crystal; symmetry; theory; result
W2Co3Rh3; Pm; r2SCAN; formation energy -0.09 eV per atom
Mo4InAlC2; P-6m2; r2SCAN; average imaginary part of the interband relative permittivity (800–2500 nm) 26
Sr2AgF6; Cmce; r2SCAN shifted to the HSE06 gap; "index of refraction for a-polarized light (589 nm) 1.59; n_b(589 nm) 1.54; RI at 589 nm (along c) 1.54"
Hf2Au6In; C2/m; r2SCAN; average imaginary part of the interband relative permittivity (800–2500 nm) 33
Ca2GeSi2; C2/m; r2SCAN; "interband contribution to ε_2 at 0.5 eV 37; interband contribution to ε_2 at 0.75 eV 20; interband contribution to ε_2 at 1 eV 19; interband contribution to ε_2 at 1.25 eV 20; interband contribution to ε_2 at 1.5 eV 16; interband contribution to ε_2 at 2 eV 12"
Ba2CdUS6; C2/m; r2SCAN+rVV10; "mean Bader charge on barium atoms 1.55 e; mean Bader charge on cadmium atoms 1.03 e; mean Bader charge on uranium atoms 2.16 e; mean Bader charge on sulfur atoms -1.05 e"
K3NbO(HF2)F5; C2/c; r2SCAN; splitting of the top two valence bands 0.00 eV
MgMn5Br12; C2/m; r2SCAN+U+rVV10; "mean Bader charge on magnesium atoms 1.71 e; mean Bader charge on manganese atoms 1.35 e; mean Bader charge on bromine atoms -0.71 e"
GeSb; C2/m; r2SCAN+rVV10; V/N 28.2 Å³/atom
Sr2Pt6AlB; R-3m; r2SCAN; "mean Bader basin volume V_Bader of Sr 17.2 Å3; mean Bader basin volume V_Bader of Pt 23.1 Å3; mean Bader basin volume V_Bader of Al 6.3 Å3; mean Bader basin volume V_Bader of B 5.7 Å3"
Lu7Pd2Te2; Imm2; r2SCAN; (ρλ)_max (worst transport axis) 144 ×10⁻¹⁶ Ω m²
Ta4GeC2; Cmcm; r2SCAN; "G-modulus 105 GPa; Young's modulus 278 GPa; transverse contraction ratio 0.32; mass density 14.2 g cm⁻³; B 255 GPa; universal elastic anisotropy (A_U) 1.1"
CeCm5N6; C2/m; r2SCAN; electronic density of states at the Fermi level N(E_F) 0.24 per eV per atom
Tl2Ni(CN)4; P2_1/c; r2SCAN; "single-crystal elastic constant C11 27.6 GPa; single-crystal elastic constant C12 13.0 GPa; single-crystal elastic constant C13 18.6 GPa; single-crystal elastic constant C22 27.8 GPa; single-crystal elastic constant C23 8.9 GPa; single-crystal elastic constant C33 53.2 GPa"
Ni3Ti3Te2O16; Cm; r2SCAN+U; "electron density-of-states effective mass 6.6 m₀; effective density of states at the conduction band edge at 300 K 4.2e+20 per cm³; splitting between the lowest CB and the next like-spin CB 0.25 eV; energy separation to the opposite-spin conduction band minimum 1.64 eV; hole eff. mass 3.8 m₀; effective hole mass for density of states calculations 4.2 m₀"
ordered CaGa0.5Al3.5; P4mm; r2SCAN; "unscreened plasma energy of the conduction electrons 4.34 eV; minimum unscreened plasma energy over polarizations 2.75 eV; energy of the lowest-lying plasmon 13.52 eV; solar absorptance at zero transmittance 39 %; daylight transmission at 10 nm thickness 13 %; spectral width of the indefinite-permittivity range 0.09 eV"